Simulation summary

formula  space group  case  method  calculated largest spacing between adjacent energy levels near the Fermi level [eV]  calculated electronic gap between occupied and empty levels [eV]
glaserite-type K3NaMo2O8  P-3m1  N_O center (3-fold site), sublattice concentration 1/24  DFT (LDA)  3.457  0.136